DFT results

Compound & Symmetry & Functional & Remark & Mean electron effective mass [electron masses] \\
\hline
cesium potassium bromide (CsK$_{2}$Br$_{3}$) & Immm & hybrid DFT (HSE06) & - & 0.39 \\
Hf3Sn2S5Se5 & P3m1 & HSE06+D3(BJ) & - & 0.41 \\
Ga2AlP2Sb & Imm2 & BEEF-vdW & - & 0.09 \\
calcium tantalum nitride (Ca$_{2}$TaN$_{3}$) & C2/c & DFT (r2SCAN) & - & 0.52 \\
tin zinc selenide (SnZnSe$_{2}$) & R3m & DFT-LDA & doubtful: the gap is so narrow that the bands may be inverted & 0.30 \\
cesium lanthanum scandium sulfide (Cs$_{3}$LaSc$_{2}$S$_{6}$) & Cm & DFT (PBEsol) & doubtful & 0.67 \\
YAsV$_{2}$O$_{8}$ & I$\bar{4}$m2 & DFT (r2SCAN) & - & 1.54 \\
LiIrTe2 & P-3m1 & DFT (r2SCAN) & doubtful & 0.52 \\
beryllium zinc telluride (BeZnTe$_{2}$) & I$\bar{4}$2d & DFT (PBEsol) & - & 0.34 \\
potassium calcium tin sulfide (K$_{2}$CaSn$_{2}$S$_{4}$) & C2/m & DFT (r2SCAN) & - & 0.46 \\
Hg3S2Se & C2/c & AM05 & - & 0.32 \\
Ca2BaTe3 & P-3m1 & LDA (VWN) & - & 0.37 \\
BaAuH3 & R3m & SG4 & - & 0.27 \\
AgGaSeTe & Cc & DFT (r2SCAN) & - & 0.09 \\
Hf-Au-In-Ga compound Hf$_{4}$Au$_{4}$In$_{3}$Ga & P$\bar{4}$3m & HSE12 & - & 0.31 \\
barium aluminum gallium oxide (Ba$_{2}$AlGa$_{3}$O$_{8}$) & P1 & DFT (r2SCAN) & - & 0.40 \\
magnesium cadmium zinc selenide (MgCd$_{2}$ZnSe$_{4}$) & R3m & DFT (PBEsol) & - & 0.09 \\
YLuH$_{4}$S$_{4}$Cl$_{2}$ & Pm & DFT (r2SCAN) & - & 0.76 \\
Ag$_{2}$AlInSeS$_{3}$ & P1 & DFT-LDA & - & 0.13 \\
HfSn2S3Se3 & P3m1 & rev-vdW-DF2 & - & 0.43 \\
LaSbO4 & Cmmm & DFT-LDA & - & 0.38 \\
strontium carbonate (SrCO$_{3}$) & Imm2 & r2SCAN+D3(BJ) & - & 0.60 \\
tantalum aluminum fluoride (TaAlF$_{6}$) & Fm$\bar{3}$m & DFT (PBEsol) & doubtful & 3.53 \\
Cu$_{2}$CdSiO$_{4}$ & C2/m & DFT (PBEsol) & - & 0.49 \\
sodium strontium phosphide (NaSrP) & P4/nmm & DFT (PBEsol) & - & 0.09 \\
Rb2MgC2O6 & R-3m & vdW-DF3-opt2 & - & 1.25 \\
gold aluminum sulfide (AuAlS$_{2}$) & Ibam & rev-vdW-DF2 & - & 0.37 \\
Ba$_{2}$MgB$_{2}$S$_{6}$ & C2/m & DFT (PBEsol) & - & 0.65 \\
TiSi$_{3}$C$_{4}$ & P$\bar{4}$m2 & DFT-LDA & doubtful & 0.37 \\
Ca$_{2}$Mg$_{4}$SSe$_{5}$ & P$\bar{1}$ & DFT (PBEsol) & doubtful & 0.18 \\
ZnAu$_{2}$GeS$_{2}$Se$_{2}$ & C2 & DFT (PBEsol) & doubtful: the gap is so narrow that the bands may be inverted & 0.16 \\
MgCdGe$_{2}$P$_{4}$ & I$\bar{4}$ & r2SCAN+rVV10 & doubtful & 0.38 \\